Simulation summary

We ran rMS-RPBEl on InAlCa (#139) and found that its density of states N(E) averaged over approximately E_F ± 0.2 eV is 0.524 states/eV per atom.
When FeCuN (P4/nmm) is calculated with LDA+U, the density of states N(E) averaged over approximately E_F ± 0.2 eV is 0.397 states/eV per atom, the spin polarisation of the electronic states near the Fermi level is 3.05 % and the highest spin moment of any atom is 3.433 μB.
We ran OFR2 on TaMo5Rh2 (P-4m2) (on the lattice of TaV5Rh2) and found that its density of states N(E) averaged over approximately E_F ± 0.2 eV is 1.079 states/eV per atom.
Experimentally, unstrained VPt3 (phase not stated) has an ordered moment of 1 μB (for V, 1.7 K, atomically ordered). We ran HISS on VPt3 (Pm-3m) (+3% uniaxial strain along [001]) and found that its density of states N(E) averaged over approximately E_F ± 0.2 eV is 0.325 states/eV per atom, its spin polarisation of the electronic states near the Fermi level is 60.71 %, its highest spin moment of any atom is 2.006 μB, its E(ε) − E(0) is 11.55 meV per atom and its σ (uniaxial, tension positive) is 7.872 GPa.
When Y2La2Ge2O (#139) (on the lattice of La2Y2Sn2O) is calculated with r²SCAN (remark: doubtful: the average over energy may be far from the value at the Fermi level itself, and can even change the other way), the density of states N(E) averaged over approximately E_F ± 0.2 eV is 1.059 states/eV per atom.
When AlCu2PdPt2Ti3 (#38) is calculated with mBEEF, the density of states N(E) averaged over approximately E_F ± 0.2 eV is 0.852 states/eV per atom.
We ran HSEsol+SOC on Co2AlGe2 (P-3m1) (-2% biaxial strain in the (0001) plane) and found that its density of states N(E) averaged over approximately E_F ± 0.2 eV is 0.225 states/eV per atom, its E(ε) − E(0) is 9.527 meV per atom and its ⟨σ_∥⟩ (tension positive) is -6.183 GPa.
When Cu3NiTi4 (#99) is calculated with rMS-RPBEl, the density of states N(E) averaged over approximately E_F ± 0.2 eV is 0.633 states/eV per atom.
When GaInFeMn (#47) (-2% biaxial strain in the (010) plane) is calculated with r²SCAN, the density of states N(E) averaged over approximately E_F ± 0.2 eV is 0.365 states/eV per atom, the mean Fermi speed is 6.520 10⁵ m/s, the spin polarisation of the electronic states near the Fermi level is -7.53 %, the highest spin moment of any atom is 3.630 μB, the E(ε) − E(0) is 8.782 meV per atom and the ⟨σ_∥⟩ (tension positive) is -4.694 GPa.
We ran r²SCAN on Al5IrTi (#123) and found that its density of states N(E) averaged over approximately E_F ± 0.2 eV is 0.396 states/eV per atom.
We ran PBEsol+D3(BJ) on ordered Ba0.5Sr0.5Ga (#123) and found that its density of states N(E) averaged over approximately E_F ± 0.2 eV is 0.648 states/eV per atom and its mean Fermi speed is 5.089 10⁵ m/s.
When unstrained MnAl (τ, P4/mmm) is measured, the ordered moment is 1.94 μB (for Mn). When τ-MnAl (P4/mmm) (-0.5% uniaxial strain along [100]) is calculated with HSE, the density of states N(E) averaged over approximately E_F ± 0.2 eV is 0.335 states/eV per atom, the spin polarisation of the electronic states near the Fermi level is -43.69 % and the highest spin moment of any atom is 3.924 μB.
We ran r²SCAN on Sc2SbBi (P63/mmc) (at 4 GPa) and found that its density of states N(E) averaged over approximately E_F ± 0.2 eV is 0.187 states/eV per atom.
When Ga2Te3 (R-3m) (on the lattice of In2Te3) is calculated with r2SCAN-L, the density of states N(E) averaged over approximately E_F ± 0.2 eV is 0.492 states/eV per atom.
When WSiC2 (#31) is calculated with GGA-PBEsol, the density of states N(E) averaged over approximately E_F ± 0.2 eV is 0.475 states/eV per atom.
We ran HSE on AlNb2C (#166) (+1.5% biaxial strain in the (0001) plane) and found that its density of states N(E) averaged over approximately E_F ± 0.2 eV is 0.397 states/eV per atom, its mean Fermi speed is 5.398 10⁵ m/s, its E(ε) − E(0) is 6.624 meV per atom and its ⟨σ_∥⟩ (tension positive) is 4.375 GPa.